Simulation summary

* PbCuF$_4$ (I4/mcm): r2SCAN+U calculated density 6.53 g/cm³, energy relative to competing phases 7 meV/atom
* ZnGeSiO5 (P1): DFT (r2SCAN) calculated density 4.47 g/cm³, energy relative to competing phases 41 meV/atom, cohesive energy E$_c$ 5.23 eV atom⁻¹
* CsCd$_4$Fe$_5$S$_{12}$ (P1): DFT (r2SCAN) calculated density 3.91 g/cm³, energy relative to competing phases 62 meV/atom, cohesive energy E$_c$ 3.59 eV atom⁻¹
* ScB$_3$S$_6$ (P31c): r2SCAN+rVV10 calculated density 2.26 g/cm³, energy relative to competing phases 37 meV/atom, cohesive energy E$_c$ 5.03 eV atom⁻¹
* CoSnWO$_6$ (P$\bar{3}$1c): r2SCAN+U+rVV10 calculated density 7.63 g/cm³, energy relative to competing phases 82 meV/atom
* NiGa$_3$O$_3$ (P1): DFT (r2SCAN) calculated density 6.90 g/cm³, energy relative to competing phases 50 meV/atom, cohesive energy E$_c$ 4.65 eV atom⁻¹, DOS(E$_F$) 0.13 per eV per atom
* CsCe(CN2)2 (C2/c): DFT (r2SCAN) calculated density 3.70 g/cm³, energy relative to competing phases -45 meV/atom, cohesive energy E$_c$ 5.71 eV atom⁻¹
* CoTeO$_4$ (I4$_1$md): r2SCAN+U calculated density 6.22 g/cm³, energy relative to competing phases 40 meV/atom, DOS(E$_F$) 0.06 per eV per atom
* Ba2MoSnAs4 (Pnma): DFT (r2SCAN) calculated density 5.07 g/cm³, energy relative to competing phases 111 meV/atom, cohesive energy E$_c$ 3.78 eV atom⁻¹
* HfTi$_2$N$_4$ (P4$_1$22): DFT (r2SCAN) calculated density 6.73 g/cm³, energy relative to competing phases 127 meV/atom, cohesive energy E$_c$ 6.62 eV atom⁻¹
* Sr2GeTcO6 (Fm-3m): DFT (r2SCAN) calculated density 6.23 g/cm³, energy relative to competing phases 63 meV/atom, cohesive energy E$_c$ 5.49 eV atom⁻¹
* Ta$_7$Si (C2/m): DFT (r2SCAN) calculated density 15.34 g/cm³, energy relative to competing phases 53 meV/atom, cohesive energy E$_c$ 7.74 eV atom⁻¹, DOS(E$_F$) 0.79 per eV per atom